DFT results

amorphous InGaZnO4 (cooled at 270 K/ps), Zn atom (bonded to 3 O; 3.05 Å from the defect) at an O vacancy holding two H (charge +2; as one H on metal and a hydroxyl; the missing O was bonded to 1 In, 1 Ga and 2 Zn; nearest metals Ga at 1.8 Å, Zn at 2.1 Å, In at 2.3 Å, Zn at 2.5 Å and Zn at 3.3 Å) | LAK on r2SCAN geometries (remark: such values missed their lab check; a learned potential made the glass) | zinc-67 quadrupolar coupling C_Q: 48.7 MHz